Simulation summary

CdTe (cadmium telluride) (F-43m), temperature: 300 | Boltzmann equation in PET-MAD, on a structure that the potential relaxed and DFT didn't | share of the heat-carrying phonons' scattering that is by four-phonon collisions at 300 K by the Boltzmann equation in a learned potential 34.4 % | free path beyond which half of the heat is carried at 300 K by the Boltzmann equation in a learned potential 184.7 nm | lattice thermal conductivity along a at 300 K by the Boltzmann equation in a learned potential 5.91 W/(m K) | lattice thermal conductivity along b at 300 K by the Boltzmann equation in a learned potential 5.91 W/(m K) | lattice thermal conductivity along c at 300 K by the Boltzmann equation in a learned potential 5.91 W/(m K); vs measured: thermal conductivity 6 W/(m K) (300 K), thermal conductivity 0.06 W/(cm K) (298 K, approximate value)
In8Sb7As (F-43m), temperature: 300, grain: 20 | Boltzmann equation in PET-MAD, on a structure that the potential relaxed and DFT didn't | share of the heat-carrying phonons' scattering that is by four-phonon collisions at 300 K by the Boltzmann equation in a learned potential 15.0 % | free path beyond which half of the heat is carried at 300 K by the Boltzmann equation in a learned potential 283.4 nm | lattice thermal conductivity along a at 300 K by the Boltzmann equation in a learned potential 12.22 W/(m K) | lattice thermal conductivity along b at 300 K by the Boltzmann equation in a learned potential 12.22 W/(m K) | lattice thermal conductivity along c at 300 K by the Boltzmann equation in a learned potential 12.22 W/(m K)